Computed values

According to r2SCAN shifted to the HSE06 gap, GdTa3O9 (space group C2/m) has a refractive index at 589 nm (at 47° from a) of 2.18, a refractive index at 589 nm (at 43° from c) of 2.25 and a refractive index at 589 nm (along b) of 2.30. At the r2SCAN shifted to the HSE06 gap + SOC level, BiSc₃S₆ (space group P2₁/m, #11) shows a refractive index at 589 nm (at 50° from a) of 3.37, a refractive index at 589 nm (along b) of 3.51 and a refractive index at 589 nm (at 30° from c) of 3.52. At the r2SCAN shifted to the HSE06 gap + SOC level, LiBiZnF₆ (space group P-31c, #163) shows a refractive index at 589 nm (across c) of 1.68 and a refractive index at 589 nm (along c) of 1.69. According to r2SCAN+U shifted to the HSE06 gap, ZnCr₂(SeO₃)₄ (space group Pc, #7) has a refractive index at 589 nm (at 24° from c) of 1.96, a refractive index at 589 nm (along b) of 1.96 and a refractive index at 589 nm (at 22° from a) of 2.00. According to r2SCAN shifted to the HSE06 gap, PbMg₃(CO₃)₄ (space group R32, #155) has a refractive index at 589 nm (across c) of 1.82 and a refractive index at 589 nm (along c) of 1.63. According to r2SCAN+rVV10 shifted to the HSE06 gap, Ag₂CdPdCl₆ (space group P1, #1) has a refractive index at 589 nm (at 56° from a) of 1.98, a refractive index at 589 nm (at 19° from b) of 2.39 and a refractive index at 589 nm (at 24° from c) of 2.50. At the r2SCAN+rVV10 shifted to the HSE06 gap level, CsGaNpBr₆ (space group P312, #149) shows a refractive index at 589 nm (across c) of 2.87 and a refractive index at 589 nm (along c) of 1.88. According to r2SCAN shifted to the HSE06 gap, LiSb₄F₁₃ (space group I-4, #82) has a refractive index at 589 nm (across c) of 1.70 and a refractive index at 589 nm (along c) of 1.73. At the r2SCAN+rVV10 shifted to the HSE06 gap level, C₂₂H₂₄Cd₂N₁₀O₁₂S₂ (space group P-1, #2) shows a refractive index at 589 nm (at 43° from c) of 1.66, a refractive index at 589 nm (at 20° from a) of 1.77 and a refractive index at 589 nm (at 44° from b) of 1.81. According to r2SCAN shifted to the HSE06 gap, Sr₆Si₂O (space group P2₁/c, #14) has a refractive index at 589 nm (nearly perpendicular to the ab plane) of 4.13, a refractive index at 589 nm (along b) of 4.38 and a refractive index at 589 nm (at 7° from a) of 4.22. According to r2SCAN shifted to the HSE06 gap, Rb₃Ac₃PuO₈ (space group R-3m, #166) has a refractive index at 589 nm (across c) of 1.84 and a refractive index at 589 nm (along c) of 1.73. According to r2SCAN+rVV10 shifted to the HSE06 gap, Cs₂Ag₂PuSe₄ (space group C2/m, #12) has a refractive index at 589 nm (along b) of 2.38, a refractive index at 589 nm (at 11° from a) of 2.43 and a refractive index at 589 nm (at 30° from c) of 2.57.